First-principles data

formula	symmetry	functional	energy of formation [eV/atom]
C11H18Cl2N4OZn	P-1	r2SCAN+rVV10	-0.29
Fe5P6TeO24	P1	r2SCAN+U	-2.08
ScNiIrIn	F-43m	r2SCAN meta-GGA	-0.58
Cs3NaPt2(CN)8·3H2O	C2/c	r2SCAN+rVV10	-0.50